1. molecular O₂ at an interstitial site in a-InGaZnO₄ generated with a cooling rate of 270 K/ps, charge -1, as a superoxide ion, with O bonded to Zn at 2.13 Å, Zn at 2.30 Å, and O bonded to In at 2.22 Å, In at 2.38 Å: r2SCAN (remark: a learned potential made the glass) O–O bond distance 1.340 angstrom, highest harmonic LVM wavenumber of the defect in a rigid host 1073 1/cm, average Bader charge of those O atoms -0.42 e